DFT results

We ran r2SCAN on an In atom (bonded to 5 O; 3.90 Å from the defect) at interstitial H (charge -1; as H on metal; nearest metals In at 1.9 Å, In at 2.0 Å, In at 2.9 Å, In at 3.3 Å and In at 3.4 Å) in In2O3 with an amorphous structure (remark: not checked against measurements; a learned potential made the glass; the structure isn't a minimum in HSE06; usually not the lowest form at this charge; without the cell's charged background, about 0.2 eV higher per unit of positive charge; with the core hole its sign may differ) and found that its initial-state contribution to the In 1s binding energy shift from the average over In atoms in the defect-free film is 0.09 eV and its In 1s BE shift (initial state only, same atom, defective minus pristine) is -0.17 eV.